Simulation summary

DFT (LDA) gives a sheet of ZrSe2 an electron affinity of 5.42 eV. DFT (r2SCAN) predicts that an atomically thin sheet of Mo2SSe3 (-1.5% biaxial strain in its plane) (remark: doubtful) has an electron affinity of 4.06 eV. HSE06@PBE gives an atomically thin sheet of Al6Te3SeS2 (remark: doubtful) an electron affinity of 3.49 eV. hybrid DFT (HSE06) gives an atomically thin sheet of Sb2STe2 (+0.75% biaxial strain in its plane) (remark: doubtful) an electron affinity of 3.95 eV. PBEsol+D3(BJ) predicts that an atomically thin sheet of Ga4TeSeS2 (remark: doubtful) has an electron affinity of 3.88 eV. DFT (r2SCAN) predicts that a sheet of Al2BN3 (+2% biaxial strain in its plane) has an electron affinity of 1.91 eV. DFT-PBE gives an atomically thin sheet of InSbTe3 (+2% uniaxial strain along a shortest lattice vector, other dimensions held) (remark: doubtful) an electron affinity of 4.61 eV. DFT (LDA) predicts that an atomically thin sheet of WSSe (remark: doubtful) has an electron affinity of 4.20 eV. DFT (r2SCAN) gives an atomically thin sheet of TiCl3 an electron affinity of 5.11 eV. HSEsol gives a sheet of Sc2Se2Te an electron affinity of 4.49 eV. DFT-PBE predicts that an atomically thin sheet of SnBiSbTe4 has an electron affinity of 4.35 eV. LAK gives an atomically thin sheet of MoSe2 (-1% biaxial strain in its plane) an electron affinity of 3.92 eV.